Q: What does rev-vdW-DF2 give for MoCp2Cl2 adsorbed on Mo(110) precovered with 24.0 B per nm² (1.75 nm² of surface per periodic cell) (remark: the search may have missed a lower arrangement of the layer)?
A: The shortest bond from adsorbate Cl to surface B is 1.90 Å, the longest Mo-C bond length within the adsorbate is 2.40 Å, the longest C-C bond length within the adsorbate is 1.44 Å and the longest Mo-Cl bond length within the adsorbate is 2.55 Å.